{"formula": "K2CaMgAs2", "sg": "P-4m2", "xc": "r2SCAN meta-GGA", "remark": "doubtful", "hole eff. mass (directional harmonic avg.) [m0]": 1.883}
{"formula": "As1 Cu1 Mg1 P1 Y1", "sg": "Cm, No. 8", "xc": "r2SCAN meta-GGA", "remark": "doubtful: the gap is so narrow that the bands may be inverted", "hole eff. mass (directional harmonic avg.) [m0]": 0.243}
{"formula": "BeMg2CdTe4", "sg": "P-42m", "xc": "r2SCAN meta-GGA", "hole eff. mass (directional harmonic avg.) [m0]": 0.410, "highest phonon frequency at q = 0 for the cell used in the calculation [cm⁻¹]": 392.2, "mixing enthalpy with respect to P-43m BeCd3Te4 and P-43m BeMg3Te4 [meV/atom]": -0.174}
{"formula": "Cu1 K1 S1", "sg": "Cmcm, No. 63", "xc": "AM05", "remark": "doubtful", "hole eff. mass (directional harmonic avg.) [m0]": 1.005}